Simulation summary

an adlayer of NO on Cu(111), 0.9 nm² cell / rev-vdW-DF2 / work function at a coverage of 14.4 per nm²: 6.16 eV / mean Bader charge per adsorbate at 14.4 per nm²: -0.36 e / work function at a coverage of 17.7 per nm²: 5.83 eV / mean Bader charge per adsorbate at 17.7 per nm²: -0.22 e
pseudomorphically strained Pt thin film on an adsorbate-free ZrN(100) substrate, θ = 1 ML / r²SCAN+rVV10 (remark: includes a change of the substrate itself) / vacuum level relative to the Fermi level: 4.83 eV / minimum interatomic distance between the first monolayer and substrate Zr: 2.64 angstrom / first-layer Bader charge per atom: -0.63 e / unsigned Hirshfeld spin moment per atom in the outermost layer: 0.00 μ_B / first moment of the top layer's d-projected DOS relative to E_F: -1.90 eV
adlayer of hfac on Ir(111), 1.61 nm² cell, hfac: hexafluoroacetylacetonate / rev-vdW-DF2 / work function at a coverage of 3.1 per nm²: 6.09 eV / mean Bader charge per adsorbate at 3.1 per nm²: -0.73 e
VSi2 (space group P6_222), free-standing 0.35 nm thick (10-10) film, 5 atomic layers, symmetric Si termination, as-cut d_12 = 0.64 Å to the subsurface Si layer / r2SCAN meta-GGA (remark: this method missed its lab check on elements' work functions; magnetic here, unlike the bulk, perhaps spuriously) / workfunction ϕ: 4.68 eV
pseudomorphic rhodium on iron (110), θ = 1 ML / r²SCAN+rVV10 / vacuum level relative to the Fermi level: 5.04 eV / minimum interatomic distance between the first monolayer and substrate Fe: 2.53 angstrom / first-layer Bader charge per atom: -0.25 e / unsigned Hirshfeld spin moment per atom in the outermost layer: 1.02 μ_B / first moment of the top layer's d-projected DOS relative to E_F: -2.21 eV
clean NiAl(110) surface after uptake of 1.1 S atoms/nm², 0.92 nm² surface cell / rev-vdW-DF2//r²SCAN+rVV10 (remark: r2SCAN+rVV10 missed its lab check on level shifts) / vacuum level relative to the Fermi level: 4.95 eV / work function change upon surface modification: 0.07 eV
N(CH3)2 adlayer on the Si-terminated (10-11) surface of hexagonal MoSi2, surface cell area 1.07 nm² / rev-vdW-DF2 / work function at a coverage of 0.9 per nm²: 4.14 eV / mean Bader charge per adsorbate at 0.9 per nm²: -0.76 e / work function at a coverage of 1.9 per nm²: 3.65 eV / mean Bader charge per adsorbate at 1.9 per nm²: -0.75 e / work function at a coverage of 2.8 per nm²: 3.25 eV / mean Bader charge per adsorbate at 2.8 per nm²: -0.77 e
layer of adsorbed C5H5 on a Rh(111) slab, surface cell area 1.57 nm² / rev-vdW-DF2 / work function at a coverage of 0.6 per nm²: 4.83 eV / mean Bader charge per adsorbate at 0.6 per nm²: -0.11 e / work function at a coverage of 1.3 per nm²: 4.38 eV / mean Bader charge per adsorbate at 1.3 per nm²: -0.16 e / work function at a coverage of 1.9 per nm²: 4.02 eV / mean Bader charge per adsorbate at 1.9 per nm²: -0.20 e
Mo(110) + 7.2 Cl/nm² (adsorbed on the bare surface), 0.84 nm² surface cell / RPBE//r²SCAN+rVV10 (remark: r2SCAN+rVV10 missed its lab check on level shifts) / vacuum level relative to the Fermi level: 4.37 eV / work function change upon surface modification: -0.02 eV
NiSi (space group Pnma), free-standing 1.17 nm thick (010) film, 7 layers of atoms, upper face decorated with ordered hydrogen adatoms at an areal density of 3.5 nm⁻² / r2SCAN meta-GGA (remark: this method missed its lab check on elements' work functions) / WF (avg. of top and bottom faces): 4.79 eV
an adlayer of C6H6 on Si-terminated C54-TiSi2(111), 1.82 nm² cell / rev-vdW-DF2 (remark: a forced packing, past saturation) / work function at a coverage of 4.4 per nm²: 3.59 eV / mean Bader charge per adsorbate at 4.4 per nm²: -1.20 e
Ru (space group P6_3/mmc), free-standing 0.94 nm diameter [2-1-10] nanowire, 14 atoms per unit cell / r2SCAN meta-GGA (remark: this method missed its lab check on elements' work functions; magnetic here, unlike the bulk, perhaps spuriously) / workfunction ϕ: 4.60 eV
TiN(111), with a full layer of O in the places of the next N, after adsorbing 6.5 Cl per nm², 0.93 nm² surface cell / rev-vdW-DF2//r²SCAN+rVV10 (remark: a rebuilt layer, which a real surface needn't reach) / vacuum level relative to the Fermi level: 6.39 eV / work function change upon surface modification: 0.58 eV
Ni(100) + 12.5 H/nm² (adsorbed on the bare surface), 0.96 nm² surface cell / r²SCAN+rVV10 (remark: this method missed its lab check on level shifts) / vacuum level relative to the Fermi level: 5.09 eV / work function change upon surface modification: 0.04 eV
SiCl* on Si-terminated tetragonal WSi2(112), surface cell area 1.24 nm² / rev-vdW-DF2 (remark: the surface itself rearranges; at best metastable in rev-vdW-DF2) / work function at a coverage of 9.6 per nm²: 5.66 eV / mean Bader charge per adsorbate at 9.6 per nm²: -0.02 e
an adlayer of atomic F on Si-terminated Mo3Si(110), 1.35 nm² cell / rev-vdW-DF2 / work function at a coverage of 0.7 per nm²: 4.95 eV / mean Bader charge per adsorbate at 0.7 per nm²: -0.88 e / work function at a coverage of 3.0 per nm²: 5.68 eV / mean Bader charge per adsorbate at 3.0 per nm²: -0.87 e / work function at a coverage of 5.9 per nm²: 6.62 eV / mean Bader charge per adsorbate at 5.9 per nm²: -0.85 e